DFT results

orthorhombic thallium zinc molybdenum fluoride (TlZnMoF$_{6}$) (Imma, #74) was studied in r2SCAN+U, where its calculated band gap equals 3.25 eV.
tetragonal Ta$_{2}$Ru$_{3}$In intermetallic (P4/mmm, #123) was studied in r2SCAN, where its calculated band gap equals 0.00 eV.
monoclinic cesium actinium neptunium sulfide (Cs$_{3}$Ac$_{2}$NpS$_{6}$) (C2/m, #12) was studied in HSE06, where its calculated band gap equals 2.17 eV.
Mg13Ag3 (P-6m2) was studied in r2SCAN, where its calculated band gap equals 0.00 eV.